DFT results

- V<sub>3</sub>B<sub>2</sub>(100) [P4/mbm] with a nickel monoaluminide (110) [Pm-3m] overlayer, fit 2: r2SCAN+rVV10 work of separation 3.97 J/m², shortest distance across 2.02 Å, contact potential 0.687 eV
- gadolinium scandate (100) [Pnma] with a calcium titanate (001) [Pnma] overlayer: r2SCAN+rVV10 work of separation 2.94 J/m², shortest distance across 1.95 Å, interface dipole 0.0543 eV
- barium hydride (100) [Pnma]/germanium nitride (10-10) [P31c]: r2SCAN+rVV10 with HSE06 band edges valence offset (film less substrate) -0.0642 eV, conduction offset (film less substrate) -0.00384 eV
- R3m BaTiO3(11-20) on P21/m TiS3(001): r2SCAN+rVV10 with HSE06 band edges valence offset (film less substrate) -1.26 eV, conduction offset (film less substrate) 1.32 eV
- P6322 BaAl2O4(0001) on P63mc AlN(10-10): r2SCAN+rVV10 with HSE06 band edges valence offset (film less substrate) -1.08 eV, conduction offset (film less substrate) -1.09 eV
- lanthanum gallate (120) covered by rhodium(111): r2SCAN+rVV10 (remark: this method failed a lab check: a work of adhesion's change between two substrates) work of separation 1.62 J/m², work of adhesion (at most twice the metal's surface energy) 1.62 J/m², contact angle 113 degrees
- Zr<sub>2</sub>PbC MAX phase: r2SCAN meta-GGA shear modulus 76 GPa, Young's modulus 190 GPa
- Mo0.5W0.5Te2 on WSe2: r2SCAN+rVV10 with HSE06 band edges electron barrier from the lower sheet into the upper -0.151 eV